crystal & space group & system & theory & remark & isotropic ¹⁹³Ir hyperfine coupling a [MHz] \\
\hline
wurtzite AlN & P63mc & Ir_Al, charge -2, spin 1, about C3v symmetry, nucleus: Ir with 4 N at 2.03 to 2.25 Å, part of the defect and with the most spin & DD-PBE0 on HSE06 geometries & transition-metal guests' couplings missed their lab check; much of the isotropic part may be the PAW potential's error; the PAW potential made test molecules' isotropic parts too large; the orbital term is left out, and may be large; the isotropic part lacks core polarization & -51.9 \\
monoclinic HfO2 & - & Ir_i, charge +2, spin 1/2, about Ci symmetry, nucleus: Ir with 4 O at 2.01 to 2.03 Å and 2 Hf at 2.58 Å, part of the defect and with the most spin & DD-PBE0 on HSE06 geometries & transition-metal guests' couplings missed their lab check; much of the isotropic part may be the PAW potential's error; the PAW potential made test molecules' isotropic parts too large; the orbital term is left out, and may be large; the isotropic part lacks core polarization & 299 \\
wurtzite GaN & P63mc & Ir on Ga's site, charge 0, spin 1, about Cs symmetry, nucleus: Ir with 4 N at 2.02 to 2.13 Å, part of the defect and with the most spin & PBEsol on HSE06 geometries & transition-metal guests' couplings missed their lab check; much of the isotropic part may be the PAW potential's error; the PAW potential made test molecules' isotropic parts too large; the orbital term is left out, and may be large; the isotropic part lacks core polarization & -28.9 \\